Calculations on the reaction MoF2* + H* → MoF* + HF* on Mo/N-terminated β-Mo2N(001) with harmonic transition-state theory on r²SCAN+rVV10//rev-vdW-DF2 (remark: the same calculation in rev-vdW-DF2 missed its lab check on barriers) yield a log10 of the forward reaction rate per site in s⁻¹ at unit coverages and 200 °C of -7.0, a log10 of the forward reaction rate per site in s⁻¹ at unit coverages and 300 °C of -3.2, a log10 of the forward reaction rate per site in s⁻¹ at unit coverages and 400 °C of -0.6 and a log10 of the site-normalized backward rate constant in s⁻¹ at unit coverages, 300 °C of 11.9.
With DFT (PBEsol), we obtain for Ga_Al in zinc-blende aluminum phosphide (neutral) a d_Ga–P (4 nearest P) of 2.36 Å and a harmonic gallium–phosphorus stretch constant for the 4 closest phosphorus atoms of 5.8 eV/Å².
Calculations on a surface W atom (bonded to 10 W, and to Cl and B of the adsorbate; 0.1 Å above the adsorbate-free surface's top heavy atom; one of 3 alike) beside intact adsorbed BCl3 on W(110) (clean surface) (coverage 0.88 per nm²) with RPBE ΔSCF on r²SCAN+rVV10 geometries (remark: its lab check passed, but had no case like this; at best metastable, as a reacted form is lower) yield a W 4f7/2 core-level binding energy relative to EF (calibrated against one experimental peak) of 31.37 eV and a W 4f7/2 relative binding energy (substrate line set to zero) of -0.02 eV.
Calculations on the gas-phase reaction W(NH2)6 → W(NH2)5 + NH2 with PBE0-D3(BJ) yield a W-N bond distance to the departing ligand in the reactant complex of 1.988 Å, a total bond order to the leaving ligand (Wiberg-Mayer analysis) of 0.93, a relaxed force constant of the cleaved bond, before cleavage of 311 N/m, a Σq_Bader over the atoms of the leaving ligand, reactant state of -0.48 e and an electronic dissociation energy to unrelaxed fragments of 393 kJ mol⁻¹.
Calculations on the reaction O-H* + AlEt3 → O-AlEt2* + C2H6 (AlEt3 = triethylaluminium) at a full inhibitor layer of (dimethylamino)trimethylsilane (bound by SiMe3(NMe2) + H* → SiC3H9* + C2H7N; 2.8 per nm²), less one molecule per cell, on amorphous SiO₂ surface bearing 4.1 OH groups per nm² (1.45 nm² cell, gas at 10 Pa) with transition-state theory on HSE06-D3(BJ)//r²SCAN+rVV10 (remark: not checked against measurements; one patch of a glass that a learned potential made; the slab has a lower form; with estimated vibrations) yield an Arrhenius Ea of the reaction from the adsorbed state at 250 °C of 0.68 eV, a log10[k(250 °C)/s⁻¹] for the adsorbed precursor state reacting of 6.5, a decadic logarithm of the reverse reaction rate constant, k in s⁻¹, at 250 °C of -11.3, an Ea,des of the gaseous product at 250 °C (Arrhenius) of 0.23 eV, a log10 of the desorption rate constant of the gaseous product in s⁻¹ at 250 °C of 12.4 and a log10 of the reactive sticking coefficient at 250 °C of -3.2.
With HSE06 hybrid DFT, we obtain for oxygen interstitial close to the amorphous Al₂O₃/amorphous InGa₃Zn₂O₈ interface (1.2 Å into the amorphous Al2O3 from interface 2, bonded to 1 Ga + 1 O + 1 Zn at charge +2, bonded to 2 Al + 1 Zn at charge -2) (remark: one site in one model; the glass itself may hold the carrier; includes a wider rearrangement of the stack; not converged with the cell's size; this method missed its lab check; includes rebonding) a configuration coordinate displacement ΔQ for the 0/-2 transition of 12.8 amu^½ Å.
With RPBE ΔSCF on r²SCAN+rVV10 geometries, we obtain for a C atom (bonded to 2 H, C and S) of intact adsorbed EtSH on bare (010) surface of NiSi (space group Pnma, b < a and b < c) (coverage 0.89 per nm²) (remark: its lab check passed, but had no case like this; the thin slab distorts; the surface is metastable, as it has a lower form; at best metastable, as a reacted form is lower) a C 1s core-level binding energy relative to EF (calibrated against one experimental peak) of 285.52 eV.
Calculations on cation-codoped polar orthorhombic HfO₂ containing Gd (12.5% of cation sites) and Nb (12.5% of cation sites) (stress-free, one quasi-random Hf24Gd4Nb4O64 cell) with r²SCAN+rVV10 yield a mean Bader charge on Gd atoms of 2.20 e, a mean Bader charge on Hf atoms of 2.73 e, a mean Bader charge on Nb atoms of 2.87 e and a mean Bader charge on O atoms of -1.34 e.
Calculations on Na-doped wurtzite ZnO with 4.17% cation substitution and compensating O vacancies on 2.08% of O sites (stress-free, one quasi-random Zn46Na2O47 cell) with HSE06 hybrid DFT (remark: not checked against measurements) yield an electromechanical coupling coefficient k_t² of 7.9 %.
Calculations on gaseous Cu(CO) (name: carbonylcopper) with PBE0-D3(BJ)//ωB97X-D3(BJ) (remark: not checked against measurements) yield a vertical IP of 7.01 eV, an adiabatic IP of 6.75 eV and a vertical first electron affinity of 0.63 eV.
Calculations on an inhibitor layer of butanethiol (bound by BuSH + OH* → C4H9S* + H2O) on (2×1)-reconstructed Si(100) with each dimer capped by one OH and one H (OH groups all on the same side of the row) (1.18 nm² cell) with HSE06-D3(BJ)//r²SCAN+rVV10 (remark: r2SCAN+rVV10 missed its lab check on layers' densities and losses; this layer may not form) yield a saturated surface coverage, with filling stopped when sites run out or the energy gain per further molecule is more than 0.5 eV below that of the first of 3.4 molecules per nm².
With scalar-relativistic r²SCAN, we obtain for an isolated Tc⁰–In⁰ atom pair (lowest electronic state found, head-on collision, by centre-of-mass energy) (remark: not checked against measurements; r2SCAN's free Tc atom has a configuration that isn't the lowest in CCSD(T)) a classical turning point at 1 eV of 2.025 Å, a classical turning point at 3 eV of 1.921 Å, a classical turning point at 10 eV of 1.731 Å, a classical turning point at 30 eV of 1.493 Å and a classical turning point at 100 eV of 1.199 Å.
With ωB97M-V//ωB97X-D3(BJ), we obtain for the gas-phase ion-pair formation e⁻ + TaCl4(OEt) → TaCl4⁻ + OEt⁺ (rearranged) + e⁻ (remark: not checked against measurements; a ground state's spin is unsure) a reaction threshold energy from thermochemistry at 0 K of 8.33 eV.
With RPBE//r²SCAN+rVV10, we obtain for the reaction O-H* + Hf(NMe2)4 → O-Hf(NMe2)3* + HNMe2 (first ligand exchange) on hydroxylated monoclinic-phase HfO₂ (1̄11), OH site density 2.3 per nm² terminal plus 2.3 per nm² bridging (1.31 nm² cell) (remark: r2SCAN+rVV10 missed its lab check on barriers) an Ea from the adsorbed state of 0.05 eV, an apparent barrier referenced to separated reactants of 0.97 eV and a reverse barrier from the adsorbed products of 0.47 eV.
With ωB97X-D3(BJ), we obtain for gaseous Hguan⁺ (doublet, cation of: N,N'-diisopropyl-N'',N''-dimethylguanidine) an E_ZPE of 8.228 eV.
Calculations on the perovskite phase of SrTiO₃ ((111) film clamped to the lattice of SrRuO3, space group Cc) with r²SCAN+rVV10 (remark: not checked against measurements) yield a proportion of the valence band edge derived from oxygen states of 0.98 and a Ti-projected weight of the conduction band edge of 0.93.
Calculations on CH₃NH₂ adsorbed on the Al/Ir-terminated IrAl(110) surface with rev-vdW-DF2 yield a ZPE change on adsorption of 0.1 eV, an adsorbate net charge from Bader charge analysis of 0.16 e, a ΔΦ upon adsorption (1 adsorbate per 1.02 nm²) of -1.01 eV and a harmonic ν_max of the adsorbate of 3379 1/cm.
Calculations on interstitial N at the coincidence interface of B20 CoSi(001) with Ta-terminated WC-type TaN(0001) (one solute atom per 1.54 nm², matched at 8:21 surface cells, rotated by 0°, TaN strained by -0.5% and -1.5%) with RPBE (remark: the same calculation in r2SCAN missed its lab check; an idealized interface, with no sites tried inside the TaN; the interface was relaxed in a higher electronic state; the host has moments that may be an artifact; the conductor would break within itself first) yield a free-surface minus interface segregation energy per solute atom (Rice-Wang, negative = embrittling), with the solute on the CoSi fracture surface of 0.77 eV.
With B2GP-PLYP-D3(BJ)//ωB97X-D3(BJ), we obtain for the gas-phase ion-pair formation e⁻ + MoCp2 → MoCp⁺ + Cp⁻ + e⁻ (remark: not checked against measurements) a reaction threshold energy from thermochemistry at 0 K of 9.49 eV.
With CCSD(T)//ωB97X-D3(BJ), we obtain for the gas-phase dissociation MoMe(CO)2 → MoMe(CO) + CO (remark: not checked against measurements; some of this molecule's thresholds have a large triples correction) a BDE(0 K) of 1.66 eV.
Calculations on tantalum incorporated at one Si lattice site 4.5 Å beneath the CoSi₂(111) surface (Si-terminated) with r²SCAN+rVV10 on rescaled rev-vdW-DF2 geometries (remark: the same calculation in rev-vdW-DF2 missed its lab check on pure metals; the thin clean slab is slightly more stable with its upper planes slid) yield an energy to replace one silicon atom with tantalum using the elemental solids as reservoirs of 0.70 eV and a segregation energy relative to the equivalent site 6.1 Å below the surface (negative if this site is favored) of 0.03 eV.
Calculations on the etch step (*Ge)2(*GeH)GeH + HCl(g) → (*Ge)2(*GeH)GeCl + H2(g) (HCl replacing H) on H/Ge(100)-(2×1) with H-Ge-Ge-H dimers (1.28 nm² cell) with HSE06-D3(BJ)//r²SCAN+rVV10 (remark: r2SCAN+rVV10 missed its lab check on barriers) yield an Ea (from the adsorbed state) of 1.21 eV, a ΔE‡ measured from the separated reactants of 0.96 eV, a reverse barrier from the adsorbed products of 1.69 eV and an effective activation energy Ea,eff (largest rise from any state to any subsequent state, desorption included) of 1.21 eV.
With harmonic transition-state theory on rev-vdW-DF2, we obtain for the reaction SiCl3CH3* → CH3* + SiCl3* on Si-terminated MnP-type RhSi(011) (axes b < a < c) (remark: this method missed its lab check on barriers; a structure isn't fully relaxed) a 200 °C forward rate constant, log10(k/s⁻¹) of -6.3, a 300 °C forward rate constant, log10(k/s⁻¹) of -2.9, a 400 °C forward rate constant, log10(k/s⁻¹) of -0.5, a log10 of the site-normalized backward rate constant in s⁻¹ at unit coverages, 300 °C of -11.0 and a log10 of the reaction probability per gas-surface collision at 300 °C of -15.2.
With HSE06 hybrid DFT, we obtain for a vanadium-on-Si substitution in alpha-silicon nitride (on the 6c site with 4 N neighbours at a mean 1.74 Å) (remark: the carriers may be the host's own; a charge may not be stable; this method missed its lab check) a lowest value of q among the stable charge states of -2 e.